Task: estimate the DD-RSH-CAM result for $\mathrm{Na_{Al}}$ in cubic GaAl$_{3}$P$_{4}$ (P$\bar{4}$3m) (ordered alloy).
Answer: PL band width W(300 K) for electron capture by the -1 state 0.33 eV

Q: What does r2SCAN+rVV10 with HSE06 band edges give for Li on Bi's site in rhombohedral Bi2Se3 (R-3m) (in the growth that favours it most, with chemical potentials relative to the elements of -2.21 eV for Li and -1.09 eV for Bi) (remark: not checked against measurements)?
A: The formation energy (charge -2, Fermi level at VBM) is 1.20 eV and the defect formation enthalpy with the Fermi energy at midgap is 0.39 eV.

Task: estimate the hybrid DFT (HSE06) result for $\mathrm{Pt_{Al}}$ in cubic Ga$_{3}$AlP$_{4}$ (P$\bar{4}$3m) (ordered alloy) (remark: spin-orbit coupling matters here, and is left out; less sure for a partly filled d or f shell; a lower state may be missing; a charge may not be stable).
Answer: charge-state transition level (+1/0) referenced to the VBM 0.75 eV, charge-state transition level (+1/0) under the CBM 1.54 eV, charge-state transition level (0/-1) referenced to the VBM 0.91 eV and charge-state transition level (0/-1) under the CBM 1.38 eV

Task: estimate the DFT-PBEsol result for Ga-P co-doped m-Hf$_{0.5}$Zr$_{0.5}$O$_{2}$ (P21/c), 9.38 cat% Ga and 9.38 cat% P (zero stress, one Hf$_{13}$Zr$_{13}$Ga$_{3}$P$_{3}$O$_{64}$ special quasirandom structure (SQS)) (remark: not checked against measurements).
Answer: smallest of the three pseudocubic lattice parameters 5.090 Å, pseudocubic lattice parameter b$_{pc}$, with a$_{pc}$ ≤ b$_{pc}$ ≤ c$_{pc}$ 5.185 Å and length of the longest pseudocubic cell edge 5.345 Å

Q: What does rev-vdW-DF2 give for the reaction HCOOH* → HCOO* + H* on Ru(0001) precovered with 11.8 F per nm² (1.02 nm² cell) (remark: not checked against measurements)?
A: The reaction energy for separately adsorbed reactants and products is 0.99 eV.

Q: What does PBEsol at r2SCAN's lattice give for interstitial H next to interstitial H in HfO2 (Pca21) (charge -2, C1 symmetry)?
A: The d$_{min}$(H–Hf) at the defect (96-atom host supercell, 1 k-point) is 1.908 Å and the mean distance from H to 2 Hf neighbours for the defect's H with the longer distance to its nearest Hf, 96-site cell, one k-point is 1.981 Å.

Q: What does LAK on r2SCAN geometries give for an O atom (bonded to 1 In and 2 Ga at 1.82 to 2.13 Å) in amorphous In-Ga oxide (In:Ga = 1:5) (defect-free, quenched sample 3) (remark: such values missed their lab check; a learned potential made the glass)?
A: The NQCC C_Q for ¹⁷O is 4.99 MHz.

Q: What does B2GP-PLYP-D3(BJ)//ωB97X-D3(BJ) give for the gas-phase dissociation PdCl2(cod) → PdCl2 + cod (cod: 1,5-cyclooctadiene) (remark: not checked against measurements)?
A: The dissociation energy at 0 K is 3.18 eV.